Simulation summary

- KBiNiO3 [P21/m]: HSE06 hybrid DFT calculated Eg 2.79 eV
- CuZn2Ta2N5 [Cmc21]: HSE06 hybrid DFT calculated Eg 2.93 eV
- Li3SiS [R-3m]: HSE06 hybrid DFT calculated Eg 0.80 eV
- Cu15CdZnB15S32 [P1]: B3LYP calculated Eg 3.34 eV
- RbCu9Sn4 [R-3m]: r2SCAN+rVV10 calculated Eg 0.00 eV
- FeReO5 [Cc]: r2SCAN+U+rVV10 calculated Eg 2.40 eV
- monoclinic Y2MoO6: r2SCAN+U calculated Eg 2.47 eV
- Ti6TaPd9 [P4mm]: r2SCAN meta-GGA calculated Eg 0.00 eV
- BeAl2SnN4 [Pmc21]: HSEsol calculated Eg 3.89 eV
- K5PS [P63/mmc]: HSE06 hybrid DFT calculated Eg 0.99 eV
- AcTaO4 [P21/c]: r2SCAN meta-GGA calculated Eg 4.87 eV
- CsHfON [I212121]: HSE06 hybrid DFT calculated Eg 3.00 eV
- TlAlW2O8 [P-3m1]: HSE06 hybrid DFT calculated Eg 5.86 eV
- BeWN2 [Pnnm]: HSE06 hybrid DFT calculated Eg 1.87 eV
- Cs4Ni2Te5S [C2]: HSE06 hybrid DFT calculated Eg 1.22 eV
- GaF [Fm-3m]: r2SCAN meta-GGA calculated Eg 1.47 eV
- NaBeP [P63/mmc]: HSE06 hybrid DFT calculated Eg 2.20 eV
- KB3C2N2 [P-6]: r2SCAN+rVV10 calculated Eg 1.34 eV
- Dy2Se2S [Immm]: HSE06 hybrid DFT (remark: 4f levels left out) calculated Eg 1.75 eV
- Mg11Al6Ti6O32 [R32]: HSE06 hybrid DFT calculated Eg 5.27 eV
- HfAl4Si2C6 [P-3m1]: r2SCAN meta-GGA calculated Eg 0.00 eV
- As2O3 [Pccn]: HSE06 hybrid DFT calculated Eg 3.94 eV [lab value: As2O3 (phase not stated): band gap = 4.0 eV]
- SrAg2GeS4 [I222]: HSE06+D3 calculated Eg 1.38 eV [lab value: SrAg2GeS4 (tetragonal): band gap = 1.73 eV]
- ZnBe4S5 [P21], start: r²SCAN: GW (G₀W₀@r2SCAN) calculated Eg 5.52 eV
- RbAl2Hf2N5 [P-3m1]: HSE06 hybrid DFT calculated Eg 2.63 eV
- Tl3TaO4 [Pmn21]: HSE06 hybrid DFT calculated Eg 2.96 eV
- Ba3Sb2O [Pbam]: HSE06 hybrid DFT calculated Eg 0.95 eV
- Na2AgAl13Te20 [P1]: DD-RSH-CAM with spin-orbit coupling calculated Eg 2.10 eV
- NdCu2O4 [C2/c]: HSE06 hybrid DFT (remark: 4f levels left out) calculated Eg 1.83 eV
- GaCrO4 [C2/m]: HSE06 hybrid DFT calculated Eg 3.08 eV
- Li2Mg3SnP4 [P-3m1]: HSE06 hybrid DFT calculated Eg 0.78 eV
- Sr12Ca4BiAs3Te10 [Pm]: HSE06 hybrid DFT calculated Eg 1.83 eV